Compound; Symmetry; Case; Functional; Result
BiP2Te3Y6; P-1; neutral H_{i}, 36-atom supercell; HISS; electronic density of states near the Fermi level (within about 0.4 eV) 0.243 states/eV per atom
Al8HfNb4Zr; P4/mmm; -; SevenNet-0 (machine-learned potential); volume 17.9 A^3/atom
Au2BaInSn; P4/nmm; (110) slab, film thickness 9.8 Å; PET-MAD-S 1.6 (machine-learned potential); surface energy σ 0.64 J m-2
Be2N2Sr; I4/mcm; -; r²SCAN; heat of formation -1.23 eV atom⁻¹
La3Ti4O12; Amm2; neutral O vacancy (site 4 of 5), 38-atom cell; SOGGA; electronic density of states near the Fermi level (within about 0.4 eV) 0.331 states/eV per atom
NiSbTe; P213; (001) slab, film thickness 9.4 Å; PBEsol+DMFT; "largest paramagnetic-state d-shell local moment at long times 0.111 μB; maximum equal-time d-shell moment 0.999 μB; m*/m_band 1.209"
perovskite zinc metagermanate; Pnma; Pt_{Ge}, 1 out of 8; TM; "computed largest energy gap near the Fermi level 1.765 eV; computed energy gap between occupied and unoccupied states 1.765 eV"
Au2BaCa2; I4/mmm; (100) slab, film thickness 9.6 Å; r²SCAN+SOC; E_vac − EF 2.72 eV